r2SCAN+rVV10 predicts that the band of the twist of CH2 bonded to two C (mixed with the rock of CH2 bonded to C and N; the lower in wavenumber of 2 such; one mode per cell) at the reacting site after the step O-H* + SiMe3(NC4H8) → O-SiMe2(NC4H8)* + CH4 on α-cristobalite SiO2(101) with 4.9 single silanols per nm² (1.6 nm² cell) (remark: the product may have lower forms) has a proportion of the band due to the named motion of 34 %.